Calculated properties

Q: What does G0W0@ωB97X-D3(BJ)//ωB97X-D3(BJ) give for gaseous Cu(OH)(Me-amd) (name: (N,N'-dimethylacetamidinato)(hydroxo)copper) (remark: not checked against measurements)?
A: The binding energy of occupied level 25 (counted from the highest, with levels of like energy grouped) is 14.8 eV, the binding energy of occupied level 26 (counted from the highest, with levels of like energy grouped) is 14.9 eV, the binding energy of occupied level 27 (counted from the highest, with levels of like energy grouped) is 15.4 eV, the binding energy of occupied level 28 (counted from the highest, with levels of like energy grouped) is 15.8 eV, the binding energy of occupied level 29 (counted from the highest, with levels of like energy grouped) is 16.4 eV and the binding energy of occupied level 30 (counted from the highest, with levels of like energy grouped) is 16.5 eV.

Task: estimate the G0W0@ωB97X-D3(BJ)//ωB97X-D3(BJ) result for gaseous WCl5(py) (name: pentachloro(pyridine)tungsten) (remark: not checked against measurements).
Answer: binding energy of occupied level 25 (counted from the highest, with levels of like energy grouped) 24.8 eV, binding energy of occupied level 26 (counted from the highest, with levels of like energy grouped) 25.1 eV, binding energy of occupied level 27 (counted from the highest, with levels of like energy grouped) 25.2 eV, binding energy of occupied level 28 (counted from the highest, with levels of like energy grouped) 26.4 eV and binding energy of occupied level 29 (counted from the highest, with levels of like energy grouped) 30.5 eV

Q: What does G0W0@ωB97X-D3(BJ)//ωB97X-D3(BJ) give for gaseous Co(CO)2(NO)(CNMe) (name: dicarbonyl(methyl isocyanide)(nitrosyl)cobalt) (remark: not checked against measurements; spin-contaminated)?
A: The binding energy of occupied level 25 (counted from the highest, with levels of like energy grouped) is 30.4 eV, the binding energy of occupied level 26 (counted from the highest, with levels of like energy grouped) is 34.6 eV and the binding energy of occupied level 27 (counted from the highest, with levels of like energy grouped) is 35.3 eV.

Task: estimate the G0W0@ωB97X-D3(BJ)//ωB97X-D3(BJ) result for gaseous Fe(CO)3(thf) (name: tricarbonyl(tetrahydrofuran)iron) (remark: not checked against measurements).
Answer: binding energy of occupied level 25 (counted from the highest, with levels of like energy grouped) 21.1 eV, binding energy of occupied level 26 (counted from the highest, with levels of like energy grouped) 24.8 eV, binding energy of occupied level 27 (counted from the highest, with levels of like energy grouped) 25.8 eV, binding energy of occupied level 28 (counted from the highest, with levels of like energy grouped) 33.2 eV and binding energy of occupied level 29 (counted from the highest, with levels of like energy grouped) 33.7 eV